{"formula": "Al2Mg3O6", "sg": "R3m, no. 160", "case": "(0001) in-plane biaxial strain of +1.6%", "xc": "PBE+D3", "electron effective mass [electron masses]": 0.34}